{"formula": "LaH2Br", "sg": "R-3m", "xc": "r2SCAN+rVV10", "hole effective mass in the ab plane [m0]": 0.39}
{"formula": "ordered SnSb0.5As0.5", "sg": "R3m", "xc": "r2SCAN+rVV10", "Im ε_inter at ħω = 3 eV": 15, "Im ε_inter at ħω = 5 eV": 4.8}
{"formula": "Tl3CmBr6", "sg": "P21/c", "xc": "r2SCAN+rVV10", "occupation n_4p per Br atom": 5.3, "DOS-weighted average of E − E_VBM over occupied Br 4p states [eV]": -1.74}
{"formula": "MgIrSn", "sg": "Pnma", "xc": "r2SCAN", "occupation n_5d per Ir atom": 8.4, "Ir 5d-band center vs. EF (occupied states) [eV]": -2.73, "occupation n_5s per Sn atom": 1.5, "Sn 5s-band center vs. EF (occupied states) [eV]": -8.06, "occupation n_5p per Sn atom": 3.1, "Sn 5p-band center vs. EF (occupied states) [eV]": -3.42}